a 6-atom Cu cluster on bare Ge(100), with buckled dimers (p(2×2)), lowest form found, unreacted with the surface
functional: PBEsol
remark: the same calculation in r2SCAN+rVV10 missed its lab check; an atom lies within the surface; may include a change of the surface itself; includes the cost of raising sunken adatoms to the surface; includes a change of depth between the clusters; rests on an intact structure that is metastable against reacting with the surface
E_(N−1) + E<sub>1</sub> − E<sub>N</sub> (adsorbed clusters and isolated adatom): 0.08 eV

supported Ag_4 cluster on bare InP(110), lowest-lying isomer found, unreacted with the support
functional: r²SCAN+rVV10
remark: this method missed its lab check; an atom lies within the surface; includes a change of depth between the clusters
E_(N−1) + E<sub>1</sub> − E<sub>N</sub> (adsorbed clusters and isolated adatom): 0.90 eV
ΔE of fission into supported clusters of size 2 and 2: 0.10 eV